Computed values

At the SevenNet-l3i5 (machine-learned potential) level, VSi2C3 (space group Cmc21) (Cmc21 configuration, 33% heteroatomic pairs) shows an energy relative to the Cmc21 order with 44% unlike pairs of -51.06 meV/atom.